compound & case & functional & remark & ΔE_uptake of the ligand [eV] \\
\hline
bare amorphous HfO2 & reaction Hf* + CF3COOH(g) → Hf(CF3COO)* + H* (on O) at a top Hf atom (originally bonded to 5 O), 1.19 nm² cell & HSE06-D3(BJ)//r²SCAN+rVV10 & not checked against measurements; one patch of a glass that a learned potential made & -2.93 \\